Simulation summary

According to r2SCAN+U, triclinic Co(VO)2(PO4)2·4H2O [P-1, no. 2] has a mean Bader charge (Co) of 1.52 e, a mean Bader charge (V) of 2.17 e, a mean Bader charge (H) of 0.64 e, a mean Bader charge (P) of 3.89 e and a mean Bader charge (O) of -1.34 e. According to r2SCAN+rVV10, monoclinic CdBiSb [C2/m, no. 12] has a mean Bader charge (Cd) of 0.16 e, a mean Bader charge (Bi) of 0.11 e and a mean Bader charge (Sb) of -0.27 e. According to r2SCAN meta-GGA, monoclinic In4Sn [C2/m, no. 12] has a mean Bader charge (In) of 0.02 e and a mean Bader charge (Sn) of -0.08 e. According to r2SCAN+rVV10, triclinic C3H5F6FeN4O3P [P-1, no. 2] has a mean Bader charge (Fe) of 1.23 e, a mean Bader charge (C) of 0.39 e, a mean Bader charge (P) of 4.00 e, a mean Bader charge (O) of -0.34 e, a mean Bader charge (N) of -0.19 e and a mean Bader charge (H) of 0.07 e. According to r2SCAN meta-GGA, orthorhombic La7Ga3N2 [Cmmm, no. 65] has a mean Bader charge (La) of 1.22 e, a mean Bader charge (Ga) of -1.63 e and a mean Bader charge (N) of -1.84 e. At the r2SCAN+rVV10 level, monoclinic C3H5N7O7 [Pc, no. 7] shows a mean Bader charge (C) of 0.91 e, a mean Bader charge (H) of 0.48 e, a mean Bader charge (O) of -0.55 e and a mean Bader charge (N) of -0.19 e. At the r2SCAN+rVV10 level, monoclinic Ag5Br4F2 [C2/m, no. 12] shows a mean Bader charge (Ag) of 0.61 e, a mean Bader charge (Br) of -0.41 e and a mean Bader charge (F) of -0.71 e. According to r2SCAN+rVV10, monoclinic NaTa2Te4 [C2/m, no. 12] has a mean Bader charge (Na) of 0.83 e, a mean Bader charge (Ta) of 1.13 e and a mean Bader charge (Te) of -0.77 e. At the r2SCAN meta-GGA level, rhombohedral rubidium hexafluorobismuthate [R-3, no. 148] shows a mean Bader charge (Rb) of 0.94 e, a mean Bader charge (Bi) of 3.01 e and a mean Bader charge (F) of -0.66 e. According to r2SCAN+rVV10, triclinic C8H24AsGaSi2 [P-1, no. 2] has a mean Bader charge (Ga) of 1.12 e, a mean Bader charge (Si) of 2.71 e, a mean Bader charge (C) of -0.70 e, a mean Bader charge (As) of -1.37 e and a mean Bader charge (H) of 0.02 e. At the r2SCAN+U+rVV10 level, Na2CuHgBr6 [P1] shows a mean Bader charge (Na) of 0.87 e, a mean Bader charge (Cu) of 0.81 e, a mean Bader charge (Hg) of 0.73 e and a mean Bader charge (Br) of -0.55 e. According to r2SCAN meta-GGA, tetragonal YPt2Ag [I4/mmm, no. 139] has a mean Bader charge (Y) of 1.80 e, a mean Bader charge (Pt) of -0.87 e and a mean Bader charge (Ag) of -0.05 e.